When the reaction in which HF$_2$⁻, accompanied by NH$_4$⁺, splits the Si–N bond of the silicon nitride model fragment Si(NHSiH$_3$)$_2$(OH)-NHSiH$_3$ in an aqueous medium (explicit solvation by 3 extra waters, 1 molar etchant in preassociated form, associative channel) is calculated with r2SCAN-D4/SMD//B3LYP-D4 (remark: this method missed its lab check; ωB97M-V's Si-N barriers are far below those from measured etch rates), the overall free-energy barrier ΔG‡ (25 °C, largest climb from the reactants or any earlier minimum) is 51.9 kJ mol⁻¹ and the log10(k$_{Eyring}$/s⁻¹) per bond at 25 °C with 1 mol/L pre-associated etchant is 3.7.
When a polycrystalline fluorite NiSi2 interconnect line with a 2 nm nonconducting liner (depth-to-width ratio 2, at 295 K, specularity p = 0, grain length equal to conductor width) is calculated with r2SCAN + a Boltzmann-Landauer line model (remark: not checked against measurements; some of the line model's inputs missed their lab checks; the grain boundaries' resistance may not be converged), the R/L (w$_{trench}$ = 10 nm) is 8600 Ω/μm, the R/L (w$_{trench}$ = 15 nm) is 1830 Ω/μm, the R/L (w$_{trench}$ = 20 nm) is 696 Ω/μm and the R/L (w$_{trench}$ = 50 nm) is 49.1 Ω/μm.